{"formula": "OsRuTe4", "sg": "P2/m, monoclinic", "xc": "DFT (LDA)", "computed maximum gap around the Fermi energy [eV]": 0.282, "computed energy separation between the highest filled and lowest empty states [eV]": 0.282}
{"formula": "MgVO3", "sg": "Cmcm", "case": "(010) surface, 15.2 Å film", "xc": "DFT-r2SCAN", "max. atomic spin moment ms [Bohr magnetons]": 0.801}